When CoTe<sub>5</sub> in P-3m1, no. 164 is calculated with r2SCAN+rVV10, the formation energy is 0.01 eV per atom. We ran DFT-r2SCAN on HfZrN in Cmmm, no. 65 and found that its formation energy is -1.36 eV per atom. When Ba<sub>2</sub>PdV<sub>2</sub>O<sub>8</sub> in C2/m, no. 12 is calculated with DFT-r2SCAN, the formation energy is -2.65 eV per atom. We ran DFT-r2SCAN on Ga2AlN3 in P3m1 and found that its formation energy is -0.96 eV per atom. We ran DFT-HSE06 on Y<sub>3</sub>ONS<sub>2</sub> in C2/m, no. 12 and found that its formation energy is -2.57 eV per atom. We ran DFT-r2SCAN on Mn<sub>4</sub>Al<sub>3</sub>Si<sub>5</sub> in C2, no. 5 and found that its formation energy is -0.21 eV per atom. When Mg4HgS5 in R3m is calculated with DFT-HSE06, the formation energy is -1.30 eV per atom. When CaGaTiN3 in Cc is calculated with DFT-HSE06, the formation energy is -1.13 eV per atom. We ran DFT-r2SCAN on BaSiI in Pmm2, no. 25 and found that its formation energy is -1.17 eV per atom. We ran r2SCAN+rVV10 on MgCd2Sb2 in P-3m1 and found that its formation energy is -0.19 eV per atom. We ran DFT-r2SCAN on molybdic oxide in R-3, no. 148 and found that its formation energy is -2.06 eV per atom. When MoO3 (orthorhombic MoO3 type, Pnma) is measured, the formation enthalpy is -180.3 kcal/mol (298 K). When BaPb<sub>2</sub>F<sub>6</sub> in P-62m, no. 189 is calculated with r2SCAN+rVV10, the formation energy is -3.12 eV per atom. We ran DFT-r2SCAN on MgZn<sub>2</sub>O<sub>3</sub> in P6<sub>3</sub>mc, no. 186 and found that its formation energy is -2.05 eV per atom. When GaAl<sub>2</sub>N<sub>3</sub> in I-4m2, no. 119 is calculated with DFT-HSE06, the formation energy is -1.17 eV per atom. We ran DFT-r2SCAN on YSc(BO<sub>3</sub>)<sub>2</sub> in R-3, no. 148 and found that its formation energy is -3.31 eV per atom. We ran vdW-DF-cx on ThTeSe<sub>2</sub> in Cmcm, no. 63 and found that its formation energy is -1.23 eV per atom. We ran DFT-r2SCAN on Zn<sub>2</sub>AlPN<sub>4</sub> in I-4, no. 82 and found that its formation energy is -0.85 eV per atom. We ran DFT-r2SCAN on BaBeSi in P63/mmc and found that its formation energy is -0.23 eV per atom. We ran DFT-r2SCAN on ZnGa<sub>4</sub>ON<sub>4</sub> in R3m, no. 160 and found that its formation energy is -0.84 eV per atom. We ran DFT-r2SCAN on Sr<sub>5</sub>Ru<sub>2</sub>O<sub>9</sub> in I4/mmm, no. 139 (NSP calculation) and found that its formation energy is -2.40 eV per atom. We ran DFT-HSE06 on LaGeSbO<sub>6</sub> in P312, no. 149 and found that its formation energy is -2.23 eV per atom. We ran DFT-HSE06 on beryllium sulphide in Cmc2<sub>1</sub>, no. 36 and found that its formation energy is -1.12 eV per atom. As measured, BeS (F-43m) has a formation enthalpy of -55.8 kcal/mol (298 K). When RaPbSi in Pmn21 is calculated with DFT-r2SCAN, the formation energy is -0.43 eV per atom. We ran DFT-r2SCAN on Sc2MoN4 in Fd-3m and found that its formation energy is -1.32 eV per atom.